| formula | method | result |
|---|---|---|
| TiN (100)/PdSb₂ (100) interface, fit 2 | r²SCAN+rVV10 | work per unit area to separate the interface into two free surfaces 0.907 J/m²; shortest nearest-neighbour distance across the interface 2.92 Å; work function of TiN minus that of PdSb₂ -1.76 eV |
| hexagonal CdSe (0001)A/Mg₂Si (111) interface | r²SCAN+rVV10 | work per unit area to separate the interface into two free surfaces 1.11 J/m²; shortest nearest-neighbour distance across the interface 2.59 Å; interfacial dipole shift 1.30 eV |